Computed values

N on O's site with added H near the interface of amorphous HfO2 on amorphous In3GaZn2O8, 6.4 Å into the amorphous In3GaZn2O8 from interface 1 by HSE06 hybrid DFT (remark: one site in one model; shallow levels aren't counted; the passivant doesn't stay bonded at the defect; includes a wider rearrangement of the stack) -> stable charge with the Fermi level at the VBM of amorphous In3GaZn2O8 4 e, stable charge with the Fermi level at the CBM of amorphous In3GaZn2O8 0.00 e
missing O atom with H added, near the boundary of amorphous Al2O3 on amorphous In3GaZn2O8, d_int = 1.3 Å (in a-Al2O3, from interface #1) by TASK (remark: one site in one model; shallow levels aren't counted; the passivant doesn't stay bonded at the defect; includes a wider rearrangement of the stack; its depth differs with its charge) -> stable charge with the Fermi level at the VBM of amorphous In3GaZn2O8 3 e, stable charge with the Fermi level at the CBM of amorphous In3GaZn2O8 1 e